{"formula": "intermediate in the gas-phase ligand-exchange reaction Nb(CH3)Cl4 + Al(CH3)3 → Nb(CH3)2Cl3 + Al(CH3)2Cl", "case": "in the singlet state, with the new bonds and those yet to be cleaved", "xc": "ωB97X-D3(BJ)", "distance between the Nb and Cl atoms whose bond is broken in the reaction [Å]": 2.66, "Mayer bond order of the Nb–Cl bond broken in the reaction": 0.48, "distance between the Al and C atoms whose bond is broken in the reaction [Å]": 2.19, "Mayer bond order of the Al–C bond broken in the reaction": 0.40, "Nb-C internuclear distance for the bond formed in going from reactants to products [Å]": 2.31, "Mayer bond order (MBO) of the Nb–C bond created during the reaction": 0.80}